Simulation summary

Cd3Mg3S2Se4 [#156]
functional: PET-OMat-S (machine-learned potential)
shear modulus (Hill average): 16.06 GPa
Young's modulus (Hill average): 43.25 GPa
elastic constant C11: 70.02 GPa
elastic constant C12: 39.18 GPa
elastic constant C13: 32.74 GPa
elastic constant C33: 74.29 GPa